DFT results

A surface Co atom (bonded to 9 Co, and to O and Mo of the adsorbate; 0.1 Å below the adsorbate-free surface's top heavy atom) beside the adsorbed product of the step MoO2Cl* → MoO2* + Cl* (earlier: MoO2Cl2 dissociates at its bond to Cl) on pristine Co(0001) (1.19 nm⁻² coverage) was studied in r2SCAN ΔSCF on r2SCAN+rVV10 geometries (remark: its lab check passed, but had no case like this; the product may have lower forms; about the mean of a spin-split line), where its ΔE_B(Co 2p3/2) relative to the substrate line equals -0.01 eV, its initial-state contribution to the Co 2p3/2 core-level shift relative to the substrate peak equals -0.02 eV and its core-hole screening contribution to the Co 2p3/2 BE shift relative to the substrate signal equals 0.01 eV. A surface Co atom (bonded to 7 Si, and to W of the adsorbate; 0.2 Å below the adsorbate-free surface's top heavy atom) beside reacted WF6 (split into F5W (on Co and Si) and F (on Si)) on uncovered (111) face of CoSi2 with a terminal silicon–cobalt–silicon trilayer (0.91 nm⁻² coverage) was studied in r2SCAN ΔSCF on r2SCAN+rVV10 geometries (remark: its lab check passed, but had no case like this; other products may be lower), where its ΔE_B(Co 2p3/2) relative to the substrate line equals 0.76 eV, its initial-state contribution to the Co 2p3/2 core-level shift relative to the substrate peak equals 0.89 eV and its core-hole screening contribution to the Co 2p3/2 BE shift relative to the substrate signal equals -0.13 eV.